First-principles data

When L12 Pd₃Pt is calculated with DFT (PBEsol), the mixing energy relative to Pd and Pt in the Fm-3m structure is -18.71 meV atom⁻¹.
We ran AM05 on L12 PdPt₃ (remark: doubtful: it includes the strain energy of another functional's geometry) and found that its mixing energy relative to Pd and Pt in the Fm-3m structure is -22.91 meV atom⁻¹.